{"formula": "β-TaNO", "sg": "P21/c", "case": "Ga substituting for Ta (Ga_{Ta}), substituted fraction x = 1/8", "xc": "DFT-PBEsol", "remark": "doubtful: the moment doesn't fit the electron count, so bands are partly filled on this k-mesh", "cell spin magnetic moment [Bohr magnetons]": 1.634, "largest local spin magnetic moment μ_spin [Bohr magnetons]": 0.444}
{"formula": "Ni2SiO4 spinel", "case": "Cr substituting for Si (Cr_{Si}), substituted fraction x = 1/4", "xc": "DFT-PBEsol", "remark": "doubtful", "cell spin magnetic moment [Bohr magnetons]": 14, "largest local spin magnetic moment μ_spin [Bohr magnetons]": 1.535}
{"formula": "R-phase FeBiO3", "case": "Mn substituting for Fe (Mn_{Fe}), substituted fraction x = 1/6", "xc": "DFT (LDA)", "cell spin magnetic moment [Bohr magnetons]": 1, "largest local spin magnetic moment μ_spin [Bohr magnetons]": 3.872}
{"formula": "NaFeS2O8", "sg": "C2/m", "case": "Ru substituting for Fe, 1 in 4", "xc": "DFT (r2SCAN)", "remark": "not the ground state", "cell spin magnetic moment [Bohr magnetons]": 16, "largest local spin magnetic moment μ_spin [Bohr magnetons]": 4.070}
{"formula": "tetragonal TiSrO3", "case": "neutral H interstitial (H_{i}), 40-atom simulation cell", "xc": "DD-r2SCANH", "remark": "doubtful", "cell spin magnetic moment [Bohr magnetons]": 0.000, "largest local spin magnetic moment μ_spin [Bohr magnetons]": 0.056}
{"formula": "Ge", "sg": "P43212", "case": "Cr substituting for Ge (site 1 of 2), 1 in 48", "xc": "DFT-PBEsol", "cell spin magnetic moment [Bohr magnetons]": 2, "largest local spin magnetic moment μ_spin [Bohr magnetons]": 2.569}
{"formula": "trigonal Cs3H2Br", "sg": "P-3m1", "case": "neutral H interstitial (H_{i}), 24-atom simulation cell", "xc": "rSCAN", "cell spin magnetic moment [Bohr magnetons]": 1, "largest local spin magnetic moment μ_spin [Bohr magnetons]": 0.016}
{"formula": "trigonal VCr4Te8", "sg": "P-3m1", "case": "Bi substituting for Te (Bi_{Te}) (3-fold site), substituted fraction x = 1/16", "xc": "hybrid DFT (HSE06)", "remark": "doubtful", "cell spin magnetic moment [Bohr magnetons]": 28.8}
{"formula": "MgTiNb2O8", "sg": "C2", "case": "neutral Nb vacancy (4-fold site), 24-atom cell", "xc": "r2SCAN+D3(BJ)-ATM", "cell spin magnetic moment [Bohr magnetons]": 5, "largest local spin magnetic moment μ_spin [Bohr magnetons]": 1.172}
{"formula": "melilite-type MnSr2Ge2OS6", "case": "Sb substituting for Ge (Sb_{Ge}), substituted fraction x = 1/8", "xc": "DFT-PBEsol", "remark": "not the ground state", "cell spin magnetic moment [Bohr magnetons]": 19, "largest local spin magnetic moment μ_spin [Bohr magnetons]": 4.053}
{"formula": "monoclinic PdBaAsO5", "sg": "C2/c", "case": "Te substituting for As (Te_{As}), substituted fraction x = 1/4", "xc": "MN12-SX", "remark": "doubtful", "cell spin magnetic moment [Bohr magnetons]": 0.000, "largest local spin magnetic moment μ_spin [Bohr magnetons]": 0.001}
{"formula": "stannite ZnCu2GeS4", "sg": "I-42m", "case": "W substituting for Zn (W_{Zn}), substituted fraction x = 1/4", "xc": "hybrid DFT (HSE06)", "remark": "doubtful", "cell spin magnetic moment [Bohr magnetons]": 2}